Compound & System & Method & Remark & Ge–Si stretching force constant for the nearest Si atom [eV/Å²] & Radial Ge–Si force constant k$_{r}$ (2nd closest neighbouring Si atom) [eV/Å²] & Ge–Si bond-stretching force constant k (3rd closest Si atom) [eV/Å²] & k$_{stretch}$(Ge–Si) for the 4th nearest Si [eV/Å²] \\
\hline
4H-silicon carbide & Ge$_{C}$ center, hexagonal C position in the 4H lattice, charge q = +2, 2 unpaired e⁻ & HSE & its small supercell probably lowers the symmetry; rough, as its electronic state depends on the k-points; the force constants are rough & 16.1 & 9.8 & 11.5 & 9.5 \\